BiAgO₂ [R3̄m, No. 166] / HSEsol / computed smallest direct gap 3.058 eV